First-principles data

| formula | space group | system | theory | remark | result |
|---|---|---|---|---|---|
| monoclinic PbCl₄ | C2/c, monoclinic | under 4.5 GPa | evGW@r2SCAN | - | calculated band gap 3.52 eV |
| orthorhombic Sn₂S₃Se | Pmn2₁, orthorhombic | - | PET-OMat-S (machine-learned potential) | doubtful: it includes the strain energy of another functional's geometry | formation energy -0.36 eV/atom |
| trigonal In₂AlNSb₂ | P3m1, trigonal | under 2 GPa | r²SCAN | - | relative volume change -3.276 % |
| tetragonal AlB₂P₂As | I4̄m2, tetragonal | (001)-plane biaxial strain: +2% | GW (G0W0 from r2SCAN) | - | calculated band gap 1.48 eV |
| cubic HgO₂ | Pa3̄, cubic | under 15 GPa | WC | - | electronic density of states near the Fermi level (within about 0.4 eV) 0.241 states/eV per atom |
| CuAl | Pm-3m | +2.4% biaxial strain in the (001) plane, other dimensions held | BEEF-vdW | - | electronic density of states near the Fermi level (within about 0.2 eV) 0.367 states/eV per atom; ⟨v_F⟩ 9.342 10⁵ m/s; ⟨σ_∥⟩ (tension positive) 3.759 GPa |
| orthorhombic NbMoPt₄ | Pmmm, orthorhombic | - | r²SCAN | - | mean atomic volume 15.5 Å^3/atom |
| trigonal Si₃C | P3m1, trigonal | under 9 GPa | SOGGA | - | calculated band gap 0.00 eV |
| CsKNaAu3Bi2 | R3m | - | LDA (VWN) | - | calculated band gap 0.67 eV |
| CaV2O6 | C2/m | -1.5% biaxial strain in the (001) plane | HSE | - | calculated band gap 4.53 eV |
| monoclinic Ti₁₀CdIn | C2/m, monoclinic | uniaxial strain ∥ [100]: -2% | r²SCAN | - | electronic density of states near the Fermi level (within about 0.4 eV) 1.233 states/eV per atom; strain energy E_s 1.524 meV atom⁻¹; longitudinal stress in uniaxial tension (+) or compression (−) -1.194 GPa |
| tetragonal LaMo₂Si₂C | P4/mmm, tetragonal | uniaxial strain ∥ [110]: +1.6% | HSE | - | calculated band gap 0.00 eV |